Calculations on a shorted FeCAP made of (001)-oriented Pca21 Hf0.5Zr0.5O2 and (111)-oriented, titanium-terminated TiN electrodes (8 cation planes thick, ordered alloy, rock-salt TiN strained to fit the film, abrupt single-domain model, polarization counted from cubic fluorite, with 1/2 O removed for each outermost cation at its top interface, polarized toward the top interface) with RPBE on r2SCAN+rVV10 geometries (remark: not checked against measurements; the film became distorted at an interface) yield an E_z in the film (+z along the out-of-plane polarization) of -1.1 MV/cm.

With r2SCAN+rVV10, we obtain for a Pca2_1 Hf0.5Zr0.5O2(001) ferroelectric capacitor with IrAl(110) top and bottom electrodes in short circuit (8 cation planes thick, ordered alloy, CsCl-type IrAl strained to fit the film, abrupt single-domain model, polarization counted from cubic fluorite) (remark: not checked against measurements) an E_z in the film (+z along the out-of-plane polarization) of 0.0 MV/cm.